Computed values

Task: estimate the r2SCAN+rVV10 result for polar orthorhombic (Pca21) HfO2 with Ba on 3.12% of the cation sites and compensating vacancies on 1.56% of the O sites (clamped to the polar phase's (111) plane at -1% biaxial strain, in its own lowest orientation, one quasi-random Hf31BaO63 cell).
Answer: volume/cation 33.00 Å3 and σ_∥ (mean in-plane stress, tensile positive) -4.3 GPa

Task: estimate the r2SCAN+rVV10 result for Pca2₁ HfO2 ((001) film at -1% biaxial strain, uniform polarization reversal through the tetragonal structure).
Answer: cell volume per cation at the saddle point 32.70 Å3 and calculated band gap (at the transition state) 5.25 eV

Q: What does r2SCAN+rVV10 give for antipolar orthorhombic (Pbca) Hf0.5Zr0.5O2 with Mg on 3.12% of the cation sites and compensating vacancies on 1.56% of the O sites (clamped to the polar phase's (111) plane at -2% biaxial strain, in its own lowest orientation, one quasi-random Zr16Hf15MgO63 cell)?
A: The volume/cation is 32.65 Å3 and the σ_∥ (mean in-plane stress, tensile positive) is -6.9 GPa.

Q: What does r2SCAN+rVV10 give for HfO2 (Pbcn, SG 60) with bismuth at 12.5% of cation sites, charge neutrality being kept by oxygen vacancies at 3.12% of oxygen sites (stress-free, one quasi-random Hf28Bi4O62 cell)?
A: The volume/cation is 36.97 Å3.

Q: What does r2SCAN+rVV10 give for Pca2₁ ZrO2 with Al on 12.5% and Nb on 12.5% of the cation sites (stress-free, one quasi-random Zr24Al4Nb4O64 cell, uniform polarization reversal with the polar and spacer layers swapping roles)?
A: The cell volume per cation at the saddle point is 33.43 Å3 and the calculated band gap (at the transition state) is 3.53 eV.

Task: estimate the r2SCAN+rVV10 result for ZrO2 in the polar orthorhombic Pca2_1 structure with Gd replacing 3.12% and Ga replacing 3.12% of the cations, charge-balanced by vacancies on 1.56% of the O sites (stress-free, one quasi-random Zr30GdGaO63 cell, uniform polarization reversal with oxygen crossing the cation planes, through Pbcm) (remark: 4f levels left out).
Answer: cell volume per cation at the saddle point 33.21 Å3 and calculated band gap (at the transition state) 3.85 eV

Q: What does r2SCAN+rVV10 give for ZrO2:Ce (Pca2₁, Ce on 6.25% of cation sites) (clamped to the polar phase's (111) plane at 0% biaxial strain, in its own lowest orientation, one quasi-random Zr30Ce2O64 cell)?
A: The volume/cation is 34.41 Å3 and the σ_∥ (mean in-plane stress, tensile positive) is 0.2 GPa.

Q: What does r2SCAN+rVV10 give for the polar Pca2₁ phase of ZrO2 with 12.5 cat.% Sc and compensating vacancies on 3.12% of O sites (stress-free, one quasi-random Zr28Sc4O62 cell, uniform polarization reversal with oxygen crossing the cation planes, through Pbcm) (remark: the polar phase is strongly distorted)?
A: The cell volume per cation at the saddle point is 33.32 Å3 and the calculated band gap (at the transition state) is 3.51 eV.

Q: What does r2SCAN+rVV10 give for zinc blende Al0.75Sc0.25N with Hf on 6.25% of the cation sites and compensating vacancies on 2.08% of the cation sites (stress-free, one quasi-random Al32Sc12Hf3N48 cell)?
A: The volume/cation is 23.28 Å3.

Task: estimate the r2SCAN+rVV10 result for In-substituted AlN (layered hexagonal, no buckling allowed, 8.33 cation% In in total, packed plane by plane into adjoining basal planes) (stress-free, Al44In4N48 cell).
Answer: volume/cation 20.28 Å3 and ratio of lattice constants c/a 1.272

Q: What does r2SCAN+rVV10 give for Lu-substituted wurtzite AlN (16.7% cation-site substitution) ((0001) film at +3% biaxial strain, one quasi-random Al40Lu8N48 cell, uniform polarization reversal through the layered hexagonal structure)?
A: The cell volume per cation at the saddle point is 20.84 Å3, the lattice parameter ratio c/a of the transition-state structure is 1.335 and the calculated band gap (at the transition state) is 2.62 eV.

Q: What does r2SCAN+rVV10 give for HfO2:C (Pca2₁, C on 6.25% of cation sites) (stress-free, one quasi-random Hf30C2O64 cell)?
A: The volume/cation is 33.14 Å3 and the ⟨δ_polar⟩ of the anions from fluorite sites is 0.262 Å.

Q: What does r2SCAN+rVV10 give for W-substituted HfO2 in the non-polar orthorhombic Pbcn structure with 12.5% dopant and 6.25% compensating vacancies, both on the cation sublattice (stress-free, one quasi-random Hf26W4O64 cell)?
A: The volume/cation is 36.03 Å3.

Q: What does r2SCAN+rVV10 give for polar orthorhombic (Pca21) Hf0.5Zr0.5O2 with Sc on 6.25% of the cation sites and compensating vacancies on 1.56% of the O sites ((111) film at +3% biaxial strain, one quasi-random Hf15Zr15Sc2O63 cell, uniform polarization reversal with oxygen crossing the cation planes, through Pbcm)?
A: The cell volume per cation at the saddle point is 34.15 Å3 and the calculated band gap (at the transition state) is 3.86 eV.

Task: estimate the r2SCAN+rVV10 result for Pca2_1 Hf0.5Zr0.5O2:Al with 6.25% Al on the cation sublattice and 1.56% compensating plus 1.56% uncompensated V_O on the O sublattice (stress-free, one quasi-random Hf15Zr15Al2O62 cell).
Answer: volume/cation 33.03 Å3 and ⟨δ_polar⟩ of the anions from fluorite sites 0.254 Å

Task: estimate the r2SCAN+rVV10 result for wurtzite ZnO with Be on 33.3% of the cation sites (stress-free, one quasi-random Zn32Be16O48 cell, lowest unconstrained path found for polarization reversal in 48 formula units).
Answer: cell volume per cation at the saddle point 20.20 Å3, lattice parameter ratio c/a of the transition-state structure 1.638 and calculated band gap (at the transition state) 2.27 eV

Task: estimate the r2SCAN+rVV10 result for B-substituted wurtzite AlN (4.17% cation-site substitution) ((0001) film at -2% biaxial strain, one quasi-random Al46B2N48 cell).
Answer: volume/cation 19.73 Å3, ratio of lattice constants c/a 1.653, average internal parameter u 0.3762 and σ_∥ (mean in-plane stress, tensile positive) -10.8 GPa

Task: estimate the r2SCAN+rVV10 result for Mg-substituted wurtzite ZnO (4.17% cation-site substitution) (stress-free, one quasi-random Zn46Mg2O48 cell, uniform polarization reversal through the layered hexagonal structure).
Answer: cell volume per cation at the saddle point 22.39 Å3, lattice parameter ratio c/a of the transition-state structure 1.298 and calculated band gap (at the transition state) 1.49 eV

Q: What does r2SCAN+rVV10 give for the polar Pca2₁ phase of HfO2 with 6.25 cat.% Be and compensating vacancies on 3.12% of O sites (stress-free, one quasi-random Hf30Be2O62 cell, uniform polarization reversal through the tetragonal structure) (remark: the tetragonal structure is distorted)?
A: The cell volume per cation at the saddle point is 33.09 Å3 and the calculated band gap (at the transition state) is 4.64 eV.

Q: What does r2SCAN+rVV10 give for P21/c ZrO2 with 6.25% of the cations replaced by Ba, charge-balanced by O vacancies at 3.12% site concentration (clamped to the polar phase's (111) plane at -2% biaxial strain, in its own lowest orientation, one quasi-random Zr30Ba2O62 cell)?
A: The volume/cation is 35.13 Å3 and the σ_∥ (mean in-plane stress, tensile positive) is -2.5 GPa.

Q: What does r2SCAN+rVV10 give for t-phase ZrO2 (P42/nmc) with 6.25% Ga (cation-site basis) and 1.56% compensating O vacancies (O-site basis) (clamped to the polar phase's (111) plane at -2% biaxial strain, in its own lowest orientation, one quasi-random Zr30Ga2O63 cell)?
A: The volume/cation is 33.31 Å3 and the σ_∥ (mean in-plane stress, tensile positive) is -1.8 GPa.

Task: estimate the r2SCAN+rVV10 result for the polar Pca2₁ phase of ZrO2 with 6.25 cat.% Sc and compensating vacancies on 1.56% of O sites ((111) film at +1% biaxial strain, one quasi-random Zr30Sc2O63 cell, lowest unconstrained path found for polarization reversal in 32 formula units).
Answer: cell volume per cation at the saddle point 34.09 Å3 and calculated band gap (at the transition state) 4.27 eV

Q: What does r2SCAN+rVV10 give for Sc/Ta co-doped orthorhombic Pbcn HfO2 with 3.12% Sc and 3.12% Ta on the cation sites (stress-free, one quasi-random Hf30ScTaO64 cell)?
A: The volume/cation is 36.33 Å3.

Task: estimate the r2SCAN+rVV10 result for HfO2:Zr (Pca2₁, Zr on 25% of cation sites) (stress-free, one quasi-random Hf24Zr8O64 cell, uniform polarization reversal with oxygen crossing the cation planes, through Pbcm).
Answer: cell volume per cation at the saddle point 32.45 Å3 and calculated band gap (at the transition state) 4.77 eV